Compound, Symmetry, Functional, Result
ordered SrClBr0.5I0.5, "R3m, No. 160", GLLB-SC, calculated minimum vertical band gap 7.677 eV
IrCu2, "P-3m1, No. 164", r2SCAN meta-GGA, density ρ 13.91 g/cm3; average nearest-neighbor distance ⟨dNN⟩ 2.552 Å; cell parameter a 2.642 Å; c lattice constant 6.308 Å; mean distance d_avg of the 12 nearest atoms from the Ir site 2.643 Å